Calculated properties

Al (Fm-3m), dissolved Ti; PBEsol on r²SCAN geometries (remark: the same calculation in r2SCAN missed its lab check on differences between solutes); equilibrium Ea for diffusion via vacancies, from the ground-state site: 2.17 eV
β-SiC, Re_{Si} defect, charge +1, 2 unpaired electrons, no free-carrier scattering, 1e20 defects/cm³; r²SCAN + T-matrix and Boltzmann transport (remark: this method missed its lab check on dopants that give free carriers; leaves out scattering by the defect's spin or reorientation); average defect scattering rate of 2 THz phonons from mass contrast alone: 3.3 ns⁻¹; average defect scattering rate of 3 THz phonons from mass contrast alone: 41 ns⁻¹; average defect scattering rate of 4 THz phonons from mass contrast alone: 650 ns⁻¹; average defect scattering rate of 6 THz phonons from mass contrast alone: 140 ns⁻¹; average defect scattering rate of 8 THz phonons from mass contrast alone: 65 ns⁻¹; average defect scattering rate of 12 THz phonons from mass contrast alone: 63 ns⁻¹
indium gallium oxide (amorphous, 2 In per 1 Ga), O atom (bonded to 3 In and 1 Ga; 2.60 Å from the defect) at an O vacancy holding one H (charge +1; as H on metal; the missing O was bonded to 4 In; nearest metals In at 2.0 Å, In at 2.3 Å, In at 2.4 Å, In at 2.5 Å and In at 3.3 Å); LAK on r²SCAN geometries (remark: such values missed their lab check; a learned potential made the glass; includes a lasting rearrangement of the glass); C_Q(¹⁷O): -2.53 MHz
fivefold site of ScF3(100), ligand transfer F* + SiCl4 → Cl* + SiFCl3, which hands Cl to a top Sc atom (originally bonded to 5 F), 1.62 nm² cell; HSE06-D3(BJ)//r²SCAN+rVV10 (remark: not checked against measurements); adsorption energy of the unreacted molecule (negative = exothermic): -0.68 eV; E_rxn, isolated reactants to isolated products: -0.39 eV; ΔE from separated reactants to adsorbed products, prior to desorption: -0.78 eV; reaction energy of the product desorption step: 0.39 eV
β-Ga2O3 (C2/m), Fe on Ga's site next to S on O's site, charge 0, spin 5/2, on the O site with 3 Ga at a mean 1.91 Å and the Ga site with 6 O at a mean 2.00 Å, about C1 symmetry, nucleus: Ga with 4 O at 1.83 to 1.86 Å, 3.35 Å from the atom with the most spin; HSE06 (remark: the isotropic part lacks core polarization); isotropic hyperfine parameter a(⁶⁹Ga): 5.59 MHz; ⁶⁹Ga anisotropic hyperfine parameter b (A∥ = a + 2b): 0.71 MHz
antiferrodistortive SrTiO3, Rh_{Ti} defect, net spin 2 μB at charge +1 and 1 μB at charge 0; r2SCAN (remark: the carrier changes its orbital on the way; depends on the cell's size; may include a distortion of the host itself; such barriers missed their lab check, and real ones can be far lower); non-radiative electron-capture barrier by Marcus theory, starting from charge state +1: 0.36 eV; non-radiative hole-capture barrier by Marcus theory, starting from charge state 0: 0.01 eV
the gas-phase dissociative electron attachment e⁻ + SiF3(OAc) → SiF3 + OAc⁻; CCSD(T)//ωB97X-D3(BJ) (remark: not checked against measurements); Eth (thermochemical, 0 K): 2.24 eV
Si2H6* dissociation into SiH3SiH2* and H* on the Si-terminated (112) surface of tetragonal WSi2 with 16.9 preadsorbed F atoms per nm², 1.24 nm² cell; harmonic transition-state theory on optB88-vdW//rev-vdW-DF2 (remark: the same calculation in rev-vdW-DF2 missed its lab check on clean surfaces' barriers; the surface itself rearranges; the layer rearranges into a lower form than its reference; the layer has a lower arrangement that the search missed; counts from the reactant's rearranged layer; the top may be too high, as its layer is in a higher form than the reactant's; may include a further rebuilding of the surface); decadic logarithm of the forward rate coefficient in s⁻¹ at 200 °C: -5.3; decadic logarithm of the forward rate coefficient in s⁻¹ at 300 °C: -2.3; decadic logarithm of the forward rate coefficient in s⁻¹ at 400 °C: -0.3; log10 kb (s⁻¹ per site, unit coverages) at 300 °C: 3.5